| Formula | Space group | Method | DOS within ~0.4 eV of EF [states/eV per atom] |
|---|---|---|---|
| ordered ReSe0.75Te1.25 | Pm, no. 6 | r2SCAN meta-GGA | 0.286 |